The (110) surface of AlAs (aluminum arsenide) (10.1 Å film) was studied in PBE, where its ionization potential equals 5.32 eV. Measurements on AlAs (F-43m) find an ionisation energy of 6 eV. Within LDA, BiMoN3 in P4mm is found to have a density of states within about 0.2 eV of the Fermi level of 0.131 states/eV per atom. trigonal Zn5CdS5Se in P3m1 was studied in PBE, where its lattice constant a equals 3.934 Å and its lattice constant c equals 19.41 Å. Within PBE+D3, a neutral vacant As site in cubic Ga4As3P in P-43m (32-atom cell, from the pure elements) (remark: doubtful: it includes the strain energy of another functional's geometry) is found to have a defect formation energy of 3.38 eV. Within PET-OMat-S (machine-learned potential), cubic LiCuTi4S8 (lithium copper titanium sulfide) in F-43m is found to have an energy of formation of -1.26 eV per atom. Within PBE, the rhombohedral SnPbSSe (11-20) surface in R3m (8.5 Å film) is found to have a calculated band gap of 1.06 eV. The (001) surface of cubic ReTe2 (rhenium telluride) in Pa-3 (13.1 Å film) was studied in PBE, where its surface energy equals 0.50 J/m². A substitutional Si impurity at the N site (next to 3 Al and 1 Ga) in monoclinic AlGa7N2P6 in Cm (1 in 6) was studied in PBEsol (remark: doubtful: the moment doesn't fit the electron count, so bands are partly filled on this k-mesh), where its net spin moment of the cell equals 0.856 μB and its largest spin moment on one atom equals 0.261 μB. A substitutional I impurity at the Se site (2-fold site) in monoclinic LiPSe2 in Cc (under +2.4% of biaxial strain in the (100) plane (on the ordered crystal's own axes), 1 in 16) was studied in LDA (remark: doubtful), where its net spin moment of the cell equals 0.001 μB and its largest spin moment on one atom equals 0.000 μB. Within PBE, a neutral S self-interstitial in cubic MnCr2S4 (manganese chromium sulfide) in Fd-3m (28-atom cell, from the pure elements) (remark: doubtful: it includes the strain energy of another functional's geometry) is found to have a defect formation energy of 2.18 eV. the orthorhombic Ti-Ta-Al compound TiTaAl4 (010) surface in Amm2 (5.8 Å film) was studied in LDA, where its surface energy equals 2.04 J/m². Within r2SCAN, tetragonal Tl2AlInSe4 (thallium aluminum indium selenide) in I-42m is found to have a lattice constant a of 8.173 Å, a lattice constant c of 6.657 Å, a density of 6.471 g/cm³, a mean distance to the nearest neighbour of 2.673 Å and a shortest distance between two atoms of 2.423 Å. Within r2SCAN, a substitutional Mn impurity at the Li site (site 1 of 2) in beta-Li3PO4 in Pmn2_1 (16.7% Mn) (remark: doubtful: the cells may differ in a second way, such as a distortion that only some of them made, so their differences needn't come from the stated change) is found to have a largest spin moment on one atom of 4.048 μB. Neutral antisite Bi on the Si sublattice in cubic BiCa6SiN2 in Fm-3m (40-atom cell, from the pure elements) was studied in r2SCAN+rVV10 (remark: doubtful: it includes the strain energy of another functional's geometry), where its defect formation energy equals -2.54 eV. Within PBE+D3(BJ), a neutral vacant W site in trigonal WTaS2Se2 in P3m1 (24-atom cell) is found to have a density of states within about 0.4 eV of the Fermi level of 0.633 states/eV per atom. Within PBE, a two-dimensional (2D) nanosheet of orthorhombic WMoSe4 (tungsten molybdenum selenide) in Pmmn (1 layer) is found to have an ionization potential of 5.20 eV. Within PBEsol, a thin film exposing the (10-10) face of ZrN (zirconium nitride) (about 8 Å thick, with Mo for the outermost Zr) is found to have a density of states within about 0.2 eV of the Fermi level of 0.555 states/eV per atom, a spin polarisation near the Fermi level of 5.17 % and a largest spin moment on one atom of 0.298 μB. A substitutional Al impurity at the Si site (4-fold site) in orthorhombic Si2CGe in Pmn2_1 (1 in 16) was studied in MACE-MPA-0 (machine-learned potential), where its substitution energy equals -0.57 eV. Within PBEsol, InSb in Pa-3 is found to have a lattice constant a of 7.935 Å, a density of 6.290 g/cm³, a mean distance to the nearest neighbour of 2.825 Å and a shortest distance between two atoms of 2.825 Å. In experiments on InSb (cubic, F-43m), the density is 5.775 g/cm³ (300 K). Within LDA, YAl2 in Fd-3m is found to have a density of states within about 0.4 eV of the Fermi level of 0.516 states/eV per atom. A substitutional Ge impurity at the Si site (site 2 of 4) in monoclinic Ti3IrSi4 (titanium iridium silicide) in Pm (25% Ge) was studied in PBEsol, where its lattice constant a equals 4.959 Å, its lattice constant b equals 3.787 Å, its lattice constant c equals 6.177 Å, its mean distance from the doped site to its 9 nearest neighbours equals 2.600 Å and its change in volume per atom equals 2.463 %. Within SCAN, a substitutional Ag impurity at the Mg site (16-fold site) in cubic Mg-Sc-Al compound Mg16ScAl12 in I-43m (1 in 16) (remark: doubtful: it includes the strain energy of another functional's geometry) is found to have a substitution energy of 0.03 eV. the orthorhombic Fe-Ni compound Fe3Ni (010) surface in Cmmm (5.8 Å film) was studied in PBEsol, where its density of states within about 0.2 eV of the Fermi level equals 0.915 states/eV per atom, its spin polarisation near the Fermi level equals -53.57 % and its largest spin moment on one atom equals 2.743 μB. Within PBEsol, the rhombohedral Pb5S4Se (11-20) surface in R-3m (8.4 Å film) is found to have an electron affinity of 3.45 eV. A substitutional Se impurity at the P site in MnP-type FeP (under +4.5% of biaxial strain in the (001) plane, 1 in 16) was studied in PBEsol, where its density of states within about 0.4 eV of the Fermi level equals 0.576 states/eV per atom, its spin polarisation near the Fermi level equals -2.34 %, its net spin moment of the cell equals 0.298 μB and its largest spin moment on one atom equals 0.768 μB. A substitutional Al impurity at the Si site (next to 2 C) in tetragonal CSi3 in P-4m2 (1 in 24) was studied in GFN1-xTB (tight binding), where its density of states within about 0.4 eV of the Fermi level equals 0.189 states/eV per atom. Within rSCAN, a substitutional In impurity at the Sn site in a sheet of SnTiSe4 (tin titanium selenide) (25% In) is found to have a density of states within about 0.4 eV of the Fermi level of 0.265 states/eV per atom. Within PBEsol, the orthorhombic Au-Cu-Sn compound AuCuSn2 (010) surface in Imm2 (15.7 Å film) is found to have a mean distance to the nearest neighbour of 2.628 Å, a distance between the film's outermost nuclei of 15.43 Å and a shortest distance between two atoms of 2.460 Å. Within PBEsol, the (11-20) surface of CoAg in P-6m2 (5.3 Å film) is found to have a mean distance to the nearest neighbour of 2.401 Å, a distance between the film's outermost nuclei of 4.261 Å and a shortest distance between two atoms of 2.189 Å. Within r2SCAN, cubic Si3Ge5 in P-43m is found to have a volume of 21.7 Å³ per atom. A (001) film of SiO2 (about 8 Å thick) was studied in PBE, where its calculated band gap equals 2.43 eV. Within HSE06, a substitutional Si impurity at the Al site (site 1 of 3) in trigonal InAl3N4 (indium aluminum nitride) in P3m1 (1 in 12) is found to have a calculated widest gap near the Fermi level of 1.865 eV and a calculated gap between filled and empty levels of 0.000 eV.